Calculated properties

outward diffusion of F at the Ni-terminated δ-Ni2Si(100) surface, axes b < a < c, 1.9 F atoms/nm², from its most stable site up to 2.15 Å deep to that on the surface by rev-vdW-DF2 (remark: not checked against measurements; rough, as the saddle is mainly a motion of other atoms; the saddle leads to a state with a displaced host atom) => ZPE-corrected barrier minus uncorrected barrier -0.02 eV, kinetic prefactor (300 °C) 6.1e+12 s⁻¹